ordered Mg0.5Zn0.5WO4 [P2] by r2SCAN meta-GGA (remark: doubtful) → harmonic average of the effective mass of holes over crystal directions 2.381 m₀
ordered Ga0.75Al0.25P [Amm2], -1% biaxial strain in the (001) plane by PW91 → harmonic average of the effective mass of holes over crystal directions 0.228 m₀, strain energy E_s 1.707 meV/atom, avg. in-plane stress (+ = tension) -1.324 GPa
ordered Rb0.5Li0.5TaO3 [Pmm2], -1% uniaxial strain along [100] by optB88-vdW (remark: doubtful) → harmonic average of the effective mass of holes over crystal directions 1.709 m₀
cubic perovskite lead metastannate by DFT-LDA (remark: doubtful) → harmonic average of the effective mass of holes over crystal directions 1.251 m₀
ordered In0.5Al0.5Sb [P3m1], on the lattice of GaAlSb2 by r2SCAN meta-GGA → harmonic average of the effective mass of holes over crystal directions 0.185 m₀
SnCaCl4 [P4/nmm] by DFT-LDA → harmonic average of the effective mass of holes over crystal directions 1.436 m₀
MgTiO3 [C2/m] by rSCAN → harmonic average of the effective mass of holes over crystal directions 2.280 m₀
grattarolaite (Fe3PO7) by DFT (PBE) (remark: not the ground state; doubtful) → harmonic average of the effective mass of holes over crystal directions 2.122 m₀
Al2B3As5 [R3m] by r2SCAN meta-GGA → harmonic average of the effective mass of holes over crystal directions 0.307 m₀
hexagonal GaInO3 [P6_3/mmc] by DFT (PBEsol) → harmonic average of the effective mass of holes over crystal directions 1.553 m₀
FeCsS2 [Immm] by DFT (PBE) (remark: doubtful: it relaxed to a cell whose proportions differ from the given one's by over 8%) → harmonic average of the effective mass of holes over crystal directions 1.890 m₀, largest single-site spin moment (m_max) 2.687 μB
Ba3B2As4 [P2_12_12_1], +2% biaxial strain in the (010) plane, other dimensions held by DFT (PBEsol) → harmonic average of the effective mass of holes over crystal directions 1.792 m₀, avg. in-plane stress (+ = tension) 1.159 GPa
Bi2Te2S, sheet, +2.4% uniaxial strain along a shortest lattice vector by DFT (PBE) → harmonic average of the effective mass of holes over crystal directions 0.268 m₀, strain energy E_s 3.038 meV/atom, uniaxial membrane stress (negative in compression) 1.360 N/m
CdSb4Te7 [P-3m1] by r2SCAN+rVV10 (remark: doubtful: the gap is so narrow that the bands may be inverted) → harmonic average of the effective mass of holes over crystal directions 0.149 m₀
ZnHgBr4, sheet, +3.6% biaxial strain in its plane by DFT (PBE) (remark: doubtful) → harmonic average of the effective mass of holes over crystal directions 1.114 m₀
ScLa5O9 [R3] by DFT (PBEsol) (remark: doubtful) → harmonic average of the effective mass of holes over crystal directions 6.189 m₀
ordered CuGa0.5Al0.5O2 [Pnnm] by DFT (PBEsol) (remark: doubtful) → harmonic average of the effective mass of holes over crystal directions 3.993 m₀
PbAs2S4 [Pnma], at 3 GPa by mBJ → harmonic average of the effective mass of holes over crystal directions 0.765 m₀
24R-carborundum, -1.5% biaxial strain in the (0001) plane by optB88-vdW → harmonic average of the effective mass of holes over crystal directions 0.759 m₀ [experiment: SiC (6H, P63mc): hole mass = 1 m_e (p-type, Hall measurements)]
nitratine (nitrate of soda) [R-3c] by DFT-LDA (remark: doubtful) → harmonic average of the effective mass of holes over crystal directions 6.600 m₀
BaSr2Cl6 [P-6] by BLYP (remark: doubtful) → harmonic average of the effective mass of holes over crystal directions 1.401 m₀
CdCu2SiSe4 [I-4], +2.4% biaxial strain in the (001) plane by DFT (PBEsol) → harmonic average of the effective mass of holes over crystal directions 0.166 m₀, strain energy E_s 4.940 meV/atom, avg. in-plane stress (+ = tension) 1.499 GPa
Y3ScO6 [P-3m1] by DFT (PBE) (remark: doubtful) → harmonic average of the effective mass of holes over crystal directions 2.507 m₀
ordered WS1.75Se0.25 [P3m1], +1.8% shear strain between [1-100] and [0001] by PBE+D3(BJ) → harmonic average of the effective mass of holes over crystal directions 0.813 m₀, strain energy E_s 0.388 meV/atom, shearing stress 0.398 GPa
SnSSe [Cc], +1.6% uniaxial strain along [010] by DFT-LDA (remark: doubtful) → harmonic average of the effective mass of holes over crystal directions 0.516 m₀
WSSe, atomically thin sheet, +1.6% biaxial strain in its plane by DFT (PBE) → harmonic average of the effective mass of holes over crystal directions 2.249 m₀, strain energy E_s 6.833 meV/atom, avg. in-plane σ_2D (tension > 0) 2.386 N/m
ordered Ge1.5Si1.5N4 [R-3m], +1.5% biaxial strain in the (0001) plane, other dimensions held by DFT (PBE) → harmonic average of the effective mass of holes over crystal directions 0.660 m₀, avg. in-plane stress (+ = tension) 9.661 GPa
HgCd6Te7 [R3m] by RPBE → harmonic average of the effective mass of holes over crystal directions 0.129 m₀
Sc2CdO4 [Fd-3m] by DFT (PBE) (remark: doubtful) → harmonic average of the effective mass of holes over crystal directions 0.866 m₀
SiGe [P21/m] by r2SCAN meta-GGA → harmonic average of the effective mass of holes over crystal directions 0.156 m₀
ordered Ge0.75Si0.25O2 [R-3] by PBE+D3(BJ) → harmonic average of the effective mass of holes over crystal directions 0.929 m₀
HfPtSe2Te2, sheet, +1.5% biaxial strain in its plane by DFT-LDA (remark: doubtful: the gap is so narrow that the bands may be inverted) → harmonic average of the effective mass of holes over crystal directions 0.539 m₀